Calculated properties

formula	system	method	remark	initial-state Ga 1s binding-energy shift (relative to its element's mean in the defect-free film) [eV]	initial-state Ga 1s binding-energy shift (relative to the same atom without the defect) [eV]
a-InGaZnO4 at a low density of 5.53 g/cm³	Ga atom (with a share of the trapped electrons; neighbours O at 1.81, 1.83 and 1.97 Å; nearest metal Ga at 2.46 Å; 2.46 Å from the defect) at interstitial H (charge -1; as a hydroxyl; nearest metals Zn at 2.4 Å, Ga at 2.5 Å, In at 2.5 Å, In at 2.8 Å and Ga at 3.2 Å)	r²SCAN	not checked against measurements; a learned potential made the glass; metals trap two of the electrons, and in HSE06 such forms are almost never as stable as charge +1; includes a lasting rearrangement of the glass; without the cell's charged background, about 0.2 eV higher per unit of positive charge; with the core hole its sign may differ	0.12	0.05